Q: What does LAK on r²SCAN geometries give for a Zn atom (bonded to 4 O; to 5 O without the defect; 2.32 Å from the defect) at an O vacancy (charge +2; the missing O was bonded to 1 In, 1 Ga and 2 Zn; nearest metals Zn at 2.1 Å, Zn at 2.3 Å, In at 2.5 Å, Zn at 3.0 Å and Ga at 3.1 Å) in InGaZnO4 (amorphous, quench rate = 3 K/ps) (remark: such values missed their lab check; a learned potential made the glass; includes a lasting rearrangement of the glass)?
A: The electric quadrupole interaction constant C_Q(⁶⁷Zn) is -20.9 MHz.